Computed values

| formula | symmetry | case | lab value | functional | remark | result |
|---|---|---|---|---|---|---|
| CuAu-type copper indium disulfide | - | Sb_In center, doped with 6.25% antimony | undoped CuInS2 (tetragonal, I-42d): band gap 1.5 eV (direct) | HSE06 | doubtful: the k-points may have missed a band edge, or a crossing of bands | calculated maximum gap around the Fermi energy 1.383 eV; calculated occupied-unoccupied gap 1.383 eV |
| CuMoO4-III | P-1 | (010) surface, 14.5 Å film | - | PBEsol | not the ground state | surface energy γ 0.81 J m⁻² |
| Ga3Al3NAs5 | Pm | - | - | optB88-vdW | - | DOS near EF (about ±0.4 eV) 0.027 states/eV per atom |
| Mn3Co3Si2 (manganese cobalt silicide) | R3m | (11-20) surface, 5.9 Å slab | - | HSE03 | doubtful: it includes the strain energy of another functional's geometry | surface energy γ 1.66 J m⁻² |
| Sc2SbBi | Pbcm | - | - | optB88-vdW | doubtful: it includes the strain energy of another functional's geometry | formation energy per atom -0.88 eV per atom |
| Ca2FeWO6 | R3 | Ta substituting for W, 1 in 4 | - | HSE06 | - | DOS near EF (about ±0.4 eV) 0.004 states/eV per atom; total magnetic moment per cell 17 Bohr magnetons; highest spin magnetic moment among all atomic sites 4.098 Bohr magnetons |
| Sc2SeS (11-20) | P6_3/mmc | 9.2 Å slab | - | PBEsol | - | DOS near EF (about ±0.4 eV) 0.615 states/eV per atom |
| Hf4Sb2AsP (11-20) | P-3m1 | 7.6 Å slab | - | PET-OMAD-S (machine-learned potential) | - | surface energy γ 1.53 J m⁻² |
| Sn2PtS5Se | - | neutral V_Sn center (next to 6 S) in a sheet, 27 atoms per supercell | - | optB88-vdW | doubtful | VBM depth below vacuum 5.53 eV |
| Sc5Si3 (scandium silicide) | P6_3/mcm | Mo_Sc center (15-fold site), 1 out of 20 | - | HSE06 | - | DOS near EF (about ±0.4 eV) 0.433 states/eV per atom |
| Ti3Co4Al | P4/mmm | - | - | PBEsol+DMFT | - | max. long-lived d moment (PM state) 0.402 Bohr magnetons; max. d-shell μ_inst 1.609 Bohr magnetons |
| Ti3WRu2 | P4/mmm | (110) surface, 6.5 Å film | - | HSE06 | - | DOS near EF (about ±0.2 eV) 0.760 states/eV per atom |
| Sn2OF5 | C2/m | S substituting for O, 1 in 4 | - | PBEsol | - | substitution energy E_sub 2.88 eV |
| InGa6AlN8 (indium gallium aluminum nitride) | P3m1 | neutral N_i center, relative to the pure elements, supercell of 48 atoms | - | PBEsol | - | defect formation energy 3.96 eV |
| Ce2Ni2Sn | Immm | - | - | r2SCAN | - | DOS near EF (about ±0.2 eV) 1.448 states/eV per atom; spin polarization near the Fermi level 63.35 %; highest spin magnetic moment among all atomic sites 0.721 Bohr magnetons |
| intermetallic ZrPd2Al5 | - | (100) thin film, ≈10-Å-thick layer with the outermost Al substituted by Cd, indices in the ordered crystal's lattice basis | - | PBEsol | - | mean distance to the closest neighbouring atom 2.617 Å; z_max − z_min of the atomic positions 9.047 Å; substituent–host NN distance in the slab 2.690 Å |
| Cu3AsS4 | P-43m | vanadium-for-Cu substitution, 1 out of 12 | - | optPBE-vdW | - | DOS near EF (about ±0.4 eV) 0.344 states/eV per atom |
| Ti10Si7 | P-31m | neutral O interstitial, 34-atom cell | - | r2SCAN | - | maximum host-atom displacement Δr_max 0.272 Å |
| NbCoB2 (niobium cobalt boride) | Pnma | (010) surface, 7.9 Å slab | - | PBEsol | - | DOS near EF (about ±0.2 eV) 0.595 states/eV per atom |
| silicon(IV) oxide (SiO2) | P1 | Nb_Si center (site 2 of 4), doped with 25% niobium | - | LDA | doubtful: differences from other cells or methods may come from unequal k-meshes, smearings or other settings | highest spin magnetic moment among all atomic sites 0.746 Bohr magnetons |
| α-elemental bismuth | - | Ni_Bi center, 1 out of 32 | - | r2SCAN | - | DOS near EF (about ±0.4 eV) 0.297 states/eV per atom |
| cerium monoxide (CeO) | Fm-3m | (001) surface, 14.8 Å slab | - | PBEsol | - | DOS near EF (about ±0.2 eV) 2.090 states/eV per atom |
| Mg2Zn3S4Te | R3m | (11-20) surface, 7.9 Å film | - | HSE06 | - | VBM depth below vacuum 6.18 eV |
| intermetallic ScHfIrCu (110) | F-43m | 11.4 Å slab | - | vdW-DF3-opt2 | doubtful: it includes the strain energy of another functional's geometry | surface energy γ 1.71 J m⁻² |